At the transition-state theory on rev-vdW-DF2//r2SCAN+rVV10 level, tetrakis(dimethylamido)titanium adsorbed on a full inhibitor layer of bis(dimethylamino)dimethylsilane (bound by SiMe2(NMe2)2 + H* → SiC4H12N* + C2H7N; 2.1 per nm²) on amorphous SiO₂ with 4.1×10¹⁴ OH/cm² (1.45 nm² of surface per supercell) (remark: not checked against measurements; one patch of a glass that a learned potential made; the slab has a lower form; with estimated vibrations) shows a lg(k_des/s⁻¹), molecular desorption, T = 150 °C of 12.6.

According to r2SCAN, Si at the Σ13 (31-40)[0001] symmetric tilt grain boundary in hcp Ru (Γ = 1/0.83 atoms/nm²) (remark: not checked against measurements; the host has moments that may be an artifact) has a surface binding energy of the solute relative to a substitutional site in bulk Ru, negative for binding, for the site inherited from the cleaved boundary of -1.66 eV.

At the rev-vdW-DF2//r2SCAN+rVV10 level, SiCl₄ on fluorinated α-Al₂O₃(1-102) with 8.2 nm⁻² terminal F and 8.2 nm⁻² bridging F (not dissociated, surface concentration 0.82E14 cm-2) (remark: not checked against measurements; the surface is metastable, as it has a lower form; at best metastable, as a reacted form is lower in r2SCAN+rVV10) shows a binding energy to the surface (negative if bound) of -1.13 eV.

At the r2SCAN level, an O atom (bonded to 1 In and 2 Ga; 3.57 Å from the defect) at an O vacancy (charge 0; the missing O was bonded to 1 In and 2 Ga; nearest metals In at 1.6 Å, Ga at 1.7 Å, Ga at 2.9 Å, In at 3.1 Å and Zn at 3.4 Å) in amorphous phase of In-Ga-Zn-O with 1:2:1 cation stoichiometry (remark: such values missed their lab check; a learned potential made the glass; includes a lasting rearrangement of the glass) shows a C_Q(¹⁷O) of 3.52 MHz and a η (EFG) of 0.36.

According to B2GP-PLYP-D3(BJ)//ωB97X-D3(BJ), dissociative electron capture by gaseous NbF₃Cl₂ to give NbF₃Cl + Cl⁻ (remark: not checked against measurements) has a 0 K thermochemical threshold energy of -0.01 eV.

At the r2SCAN + Landauer transport level, interstitially dissolved O at the Σ3 (111)[1-10] symmetric tilt grain boundary in CsCl-type RuAl (6.49 solute atoms/nm²) (remark: this method missed its lab check on pure metals' clean boundaries; the functionals differ widely on the added resistance; may not be converged) shows a solute contribution to the specific grain boundary resistance of 0.35 fΩ m², a resistance-area product of 1.85 fΩ m², a mean electron reflection probability of 72.0 % and an area-normalized Landauer conductance of 0.3888 ×10¹⁵ S/m².

According to RPBE, Zr in No. 194 has a cohesive energy E_c of 5.66 eV/atom. Measurements on Zr (hcp, P63/mmc) find a cohesive energy of 146 kcal/mol, or 6.33 eV per atom (heat of sublimation).

At the CCSD(T)//ωB97X-D3(BJ) level, the gas-phase dissociative electron attachment e⁻ + B(OH)2 → B(OH) + OH⁻ (remark: not checked against measurements) shows a 0 K thermochemical threshold energy of 2.31 eV.

At the transition-state theory on ωB97M(2)//PBE0-D3(BJ) level, the gas-phase reaction AlI3 + H2O → AlI2(OH) + HI (remark: not checked against measurements; the saddle lies below the separated products; the reactants first form a complex; the barrier from the reactants' complex may be much higher) shows a log10(k′/s⁻¹), with k′ the pseudo-first-order rate constant at 100 Pa co-reactant and 200 °C of 3.4, a log10(k′/s⁻¹), with k′ the pseudo-first-order rate constant at 100 Pa co-reactant and 300 °C of 3.4 and a log10(k′/s⁻¹), with k′ the pseudo-first-order rate constant at 100 Pa co-reactant and 400 °C of 3.4.

According to ωB97M-V//ωB97X-D3(BJ), gaseous SF3Br (name: bromotrifluorosulfur) has a Br 4p AO contribution to the ionized MO (vertical ionization) of 33 %, a F 2p AO contribution to the ionized MO (vertical ionization) of 33 %, a S 3p AO contribution to the ionized MO (vertical ionization) of 19 %, a S 3s AO contribution to the ionized MO (vertical ionization) of 12 % and an RMS radius of the vertically ionized orbital of 1.8 Å.

At the r2SCAN level, AlN in No. 186 (hexagonal wurtzite, tensile loading parallel to [10-11], cell otherwise free to deform) shows a minimum eigenvalue of the acoustic tensor at 17.5% tensile strain of 42.2 GPa.

At the PBEsol on r2SCAN+rVV10 geometries level, a free-standing (101) slab of polar orthorhombic (Pca21) ZrO₂ with 12 cation layers (polar axis [001], adsorbed species: OH⁻ (positive face) and H⁺ (negative face), 1 each per 37 Å²) (remark: not checked against measurements) shows a γ_surf (mean of both faces, relative to the crystal and free H2O at 0 K) of 1.14 J/m2, an excess energy over the bulk monoclinic (P21/c) polymorph and free H₂O molecules at 0 K of 272.9 meV per cation and an energy of the uncleaved crystal above the bulk monoclinic phase (space group P21/c) of 52.3 meV per cation.